First-principles data

With Hartree-Fock, we obtain for NiScLiSi (F-43m) a bulk modulus of 96 GPa.

Calculations on V2Nb4C3 (P31m) with DFT-PBEsol yield a bulk modulus of 227 GPa.

Calculations on Zn3FeZr2 (R-3m) with MACE-MPA-0 (machine-learned potential) yield a bulk modulus of 108 GPa.

With MACE-MPA-0 (machine-learned potential), we obtain for Be4SO3 (Amm2) a bulk modulus of 152 GPa.